Task: estimate the PET-OMat, anharmonic (SCPH), on a structure that the potential relaxed and DFT didn't result for La6Ir3Pt in P21/m, No. 11 (temperature: 900).
Answer: MLIP-based SCPH lowest static phonon frequency of the superlattice at 900 K 11 cm⁻¹, static frequency of the softest cell-doubling mode at 900 K (SCPH, machine-learned potential) 11 cm⁻¹, static frequency of the lowest-lying zone-centre optic mode at 900 K by SCPH with a machine-learning interatomic potential 21 cm⁻¹, SCPH anharmonicity parameter σ at T = 900 K with quantum nuclear motion, using a machine-learning interatomic potential 0.40, volume at 900 K from SCPH with a machine-learned potential 30.22 Å^3/atom and vibrational free energy at 900 K from SCPH with a machine-learned potential -491.4 meV atom⁻¹